According to DFT-r2SCAN, Sr4Ca3Sn3N2 [Cmmm, #65] has a resistivity–mean free path product along the worst axis of 596 ×10⁻¹⁶ Ω m².
At the DFT-r2SCAN level, Ba3Si4 [Immm] shows an unscreened intraband plasma energy of 2.81 eV, an unscreened plasma energy (minimum over polarisation directions) of 1.72 eV, a lowest volume plasmon energy Ep of 11.21 eV, an absorptance averaged over the solar spectrum in the opaque limit of 57 %, a visible light transmittance of a 10 nm film of 43 % and a bandwidth of hyperbolic dispersion of 0.00 eV.
At the DFT-r2SCAN level, Ca4SnSb [P4/mmm, #123] shows a net magnetization of 0.00 μB per atom.
According to DFT-r2SCAN, SrCuAlSi2 [I-4m2, #119] has a formation energy per atom of -0.36 eV per atom.
At the DFT-r2SCAN level, CaLaPd2P2 [P-3m1, #164] shows a number of 5d electrons per lanthanum atom in filled states of 2.0, a number of 4f electrons per lanthanum atom in filled states of 0.2, a DOS-weighted average of E − EF over occupied La 4f states of -1.86 eV, a number of 4d electrons per palladium atom in filled states of 9.3, a DOS-weighted average of E − EF over occupied Pd 4d states of -3.29 eV and a number of 3p electrons per phosphorus atom in filled states of 4.1.
At the DFT-r2SCAN level, AcRh2Sn [R-3m, #166] shows an Ac 6d projected DOS at the Fermi level (states/eV per Ac atom) of 0.40, an Ac 5f projected DOS at the Fermi level (states/eV per Ac atom) of 0.087, a Rh 4d projected DOS at the Fermi level (states/eV per Rh atom) of 0.36, a Sn 5s projected DOS at the Fermi level (states/eV per Sn atom) of 0.020 and a Sn 5p projected DOS at the Fermi level (states/eV per Sn atom) of 0.40.
At the DFT-r2SCAN level, Ti8CoNi3 [P4/mmm] shows a bulk modulus B0 of 149 GPa.
According to r2SCAN+rVV10, CaLa2As3 [P-3m1, #164] has an absorptive part ε2 of the interband dielectric function averaged from 800 to 2500 nm of 12.
According to DFT-r2SCAN, CeSc3Ru3 [R3m, #160] has an optical dielectric constant (real part, 633 nm) of 9.4 and an imaginary part of the dielectric function at 633 nm of 28.
At the DFT-r2SCAN level, Sc2Pd2Si [C2/c, #15] shows a mean Sc Bader volume of 11.2 Å³, a mean Pd Bader volume of 21.6 Å³ and a mean Si Bader volume of 20.8 Å³.
At the r2SCAN+rVV10 level, the 121Sb Mössbauer spectrum of Sm3TiSb5 [P63/mcm, #193] shows a site-averaged isomer shift δIS (rel. to InSb) of 0.29 mm/s.
According to r2SCAN+U, Cu2CrTi3(PO4)6 [R3, #146] has a local magnetic moment on Cr of 2.39 μB.
According to DFT-r2SCAN, KNaSb2O4 [C2, #5] has a splitting of the top two valence bands of 0.92 eV.
At the r2SCAN+rVV10 level, Cs2BeCrS4 [Fddd, #70] shows a formation energy per atom of -1.23 eV per atom.
According to r2SCAN+rVV10, CsK3Zn4Cl12 [R32, #155] has a number of 3p electrons per chlorine atom in filled states of 5.7 and a centroid of the occupied Cl 3p PDOS (E_VBM = 0) of -0.81 eV.
According to DFT-r2SCAN, Dy5Pd2In4 [Pbam, #55] (remark: metallic, and in good metals electrons carry most of the heat) has a bulk-to-shear modulus ratio of 1.95, a longitudinal sound velocity vL of 3.66 km s⁻¹, a speed of sound (transverse waves) of 2.02 km s⁻¹, an average speed of sound of 2.25 km s⁻¹, a Debye temperature TD of 232 K and a glass limit of κ_lat of 0.51 W/mK.
According to DFT-r2SCAN, LaCo3B [Imma] has a B quadrupolar coupling magnitude of 0.853 MHz and a highest zero-field quadrupole resonance frequency of the B nuclei of 0.428 MHz.
According to DFT-r2SCAN, HfZr4Fe5 [P4/mmm, #123] has a volume dependence of the magnetic moment, ∂ln m/∂ln V of 3.51 and a bulk modulus −V(∂P/∂V) of 129 GPa.
According to DFT-r2SCAN, MoNi14Cu [P4/mmm] has an unscreened plasma frequency of 3.10 eV, a root-mean-square Fermi velocity of 1.89 ×10⁵ m/s, a ρ0 × λ of 13.0 ×10⁻¹⁶ Ω m², a minimum unscreened plasma frequency of 2.23 eV, a Drude plasma energy (maximum over directions) of 3.45 eV and a ρλ product along the best axis of 11.5 ×10⁻¹⁶ Ω m².
According to DFT-r2SCAN, Cs3NdNb2O8 [P-3m1, #164] has a formation energy per atom of -2.80 eV per atom.
According to DFT-r2SCAN, Ti2WAl [P4/mmm, #123] has a Ti-site Vzz of 0.41 ×10²¹ V/m², a ηQ(Ti) of 0.00, a Ti quadrupolar coupling magnitude of 2.43 MHz, a highest zero-field quadrupole resonance frequency of the Ti nuclei of 0.521 MHz, a W-site Vzz of 17.1 ×10²¹ V/m² and a ηQ(W) of 0.00.
At the r2SCAN+rVV10 level, C11H16Cl2N2OPdS [P-1, #2] shows a mean Cl Bader volume of 31.4 Å³.
According to r2SCAN+rVV10, PtS2 (platinum disulphide) [R-3m, #166] has a number of 5d electrons per platinum atom in filled states of 8.2, a centroid of the occupied Pt 5d PDOS (E_VBM = 0) of -3.99 eV, a number of 3p electrons per sulfur atom in filled states of 4.4 and a centroid of the occupied S 3p PDOS (E_VBM = 0) of -3.32 eV.
At the r2SCAN+rVV10 level, SrSbAs [Cm, #8] shows an imaginary dielectric function ε2 (interband only) at 0.5 eV of 9.5, an imaginary dielectric function ε2 (interband only) at 0.75 eV of 11, an imaginary dielectric function ε2 (interband only) at 1 eV of 9.7, an imaginary dielectric function ε2 (interband only) at 1.25 eV of 8.6, an imaginary dielectric function ε2 (interband only) at 1.5 eV of 11 and an imaginary dielectric function ε2 (interband only) at 2 eV of 11.